Computed values

When MgCr2S4 in C2/m is calculated with HSE, the computed direct band gap is 2.47 eV.
When ordered Mg0.25Cd0.75Te in I-42m is calculated with r²SCAN, the computed direct band gap is 1.63 eV.
When SrAl2S4 in Fddd is calculated with r2SCANh, the computed direct band gap is 4.83 eV, the computed E_gap with SO coupling is 4.78 eV, the mass per unit volume is 2.73 g/cm3 and the ΔE vs. competing phases is -92 meV/atom.
We ran HSE on NiSn(BO3)2 in R-3 and found that its computed direct band gap is 5.29 eV.
When KGa3 in I-4m2 is calculated with HSE, the computed direct band gap is 0.66 eV and the computed E_gap with SO coupling is 0.52 eV.
When chalcopyrite LiAlTe2 is calculated with HSE06+D3, the computed direct band gap is 2.94 eV, the computed E_gap with SO coupling is 2.69 eV, the mass per unit volume is 4.29 g/cm3 and the ΔE vs. competing phases is -49 meV/atom.
When Sc4OsCl4 in C2/c is calculated with HSE, the computed direct band gap is 1.47 eV.
When Ba2CuO2Br in R-3m is calculated with HSE, the computed direct band gap is 3.90 eV, the mass per unit volume is 4.76 g/cm3 and the ΔE vs. competing phases is -65 meV/atom.
We ran HSE on orthorhombic Sc2Mo3O12 and found that its computed direct band gap is 5.25 eV and its computed E_gap with SO coupling is 5.14 eV.
When columbite-type CdTa2O6 is calculated with HSE, the computed direct band gap is 4.27 eV, the computed E_gap with SO coupling is 4.25 eV, the mass per unit volume is 8.61 g/cm3 and the ΔE vs. competing phases is 20 meV/atom.
When Li2CdTiO4 in P2/c is calculated with HSEsol, the computed direct band gap is 4.76 eV, the computed E_gap with SO coupling is 4.54 eV, the mass per unit volume is 5.08 g/cm3 and the ΔE vs. competing phases is 61 meV/atom.
We ran HSE on AgZn2InS4 in I-42m and found that its computed direct band gap is 2.18 eV and its computed E_gap with SO coupling is 2.17 eV. In experiments on Ag0.5In0.5ZnS2 (alloy), the optical gap is 1.95 eV (solid solution of ZnS and AgInS2).
When Na2PtS3 in C2/m is calculated with HSE, the computed direct band gap is 2.33 eV and the computed E_gap with SO coupling is 2.10 eV.
When Cr2TcS4 in C2/m is calculated with HSE, the computed direct band gap is 0.85 eV.
We ran HSE on defect chalcopyrite ZnIn2Te4 and found that its computed direct band gap is 1.73 eV. As measured, it has a smallest direct gap of 1.87 eV (reflectivity).
When CrOF in Pmn21 is calculated with r2SCAN+U, the computed direct band gap is 1.97 eV.
We ran HSE on Sr5V3O12F in P63/m and found that its computed direct band gap is 5.68 eV and its computed E_gap with SO coupling is 5.66 eV.
We ran HSE on K2NaBP2 in C2/m and found that its computed direct band gap is 2.57 eV, its mass per unit volume is 1.76 g/cm3 and its ΔE vs. competing phases is -2 meV/atom.
We ran HSE on ZnIn4P4S in R3m and found that its computed direct band gap is 1.38 eV.
We ran HSE on clausthalite (PbSe) and found that its computed direct band gap is 0.77 eV. In experiments on it, the smallest direct gap is 0.29 eV (rocksalt, 300 K, direct).
When delafossite YCuO2 in R-3m is calculated with HSE, the computed direct band gap is 4.02 eV.
We ran HSE on CaIr2P2 in P3221 and found that its computed direct band gap is 0.72 eV.
When Zn(N3)2 in P21/c is calculated with HSE06+D3, the computed direct band gap is 5.38 eV, the mass per unit volume is 2.56 g/cm3 and the ΔE vs. competing phases is 487 meV/atom.
When LiCrGeO4 in P4122 is calculated with HSE, the computed direct band gap is 5.21 eV and the computed E_gap with SO coupling is 5.20 eV.